Calculated properties

ωB97X-D3(BJ) run on protolysis reaction HCl + SiCl(CH3)2(N(CH3)2) → CH4 + SiCl2(CH3)(N(CH3)2) in the gas phase finished: entropy change of the reaction at 298 K and 1 bar = 0.1 J/(mol K), change in zero-point energy on reaction = 7.4 kJ mol⁻¹
r2SCAN+rVV10 run on bare monoclinic HfO2(001), surface Hf atom (bonded to 6 O, and to N of the adsorbate; 1.0 Å below the adsorbate-free surface's top heavy atom) beside intact adsorbed N2H4, coverage 0.95 per nm² (remark: the surface is metastable, as it has a lower form) finished: minimum Hf–O bond length = 2.02 Å, largest bond length d(Hf–O) = 2.80 Å, Hf–N(ads) bond length = 2.40 Å